| Crystal | Space group | System | Method | H − H(Pmmm) [meV/atom] |
|---|---|---|---|---|
| RbPbI2Br | P4/mmm | at 1.5 GPa | PET-OMat-S (machine-learned potential) | 13.46 |